At the HSE06-D3(BJ)//r2SCAN+rVV10 level, the reaction GeH3SiH3(g) → GeH3* + SiH3* (dissociative adsorption) at two neighbouring rebonded atoms at a step's foot (bare Si and bare Si) on otherwise H-saturated Si(001)(2×1) containing rebonded SB steps (4.73 nm² cell) (remark: r2SCAN+rVV10 missed its lab check on barriers) shows a barrier height referenced to the adsorbed state of 0.18 eV, a ΔETS with reactants at infinite separation as reference of -0.47 eV and an overall reaction barrier, maximum energy rise from any state to a subsequent state of 0.18 eV.